First-principles data

* Ga6AlAsSb6 in Imm2, +1% uniaxial strain along [100]: SG4 total energy per atom referenced to zero strain 0.654 meV atom⁻¹, uniaxial stress σ (positive in tension) 0.815 GPa
* BiCuO4 in Cmmm, -1% equibiaxial strain in (001): PET-OMat-S (machine-learned potential) total energy per atom referenced to zero strain 1.545 meV atom⁻¹, average in-plane stress (tensile positive) -2.015 GPa